Computed values

monoclinic Al2O3(100)/cubic GaAs(100) interface / r2SCAN+rVV10 / work of separation 0.468 J m-2 / shortest interatomic distance across the interface 2.18 Å / interfacial dipole -0.877 eV
cubic SrO(100)/rhombohedral RbDyO2(10-14) interface / r2SCAN+rVV10 / work of separation 1.42 J m-2 / shortest interatomic distance across the interface 2.38 Å / interfacial dipole -0.00206 eV
cubic KBr(110)/rhombohedral RbLaO2(0001) interface, fit 3 / r2SCAN+rVV10 / work of separation 0.142 J m-2 / shortest interatomic distance across the interface 3.36 Å / interfacial dipole 0.143 eV
Pm-3m Ti3AlN(111) on P63/mmc BN(0001) / r2SCAN+rVV10 (remark: this method failed a lab check: work of separation) / work of separation 0.450 J m-2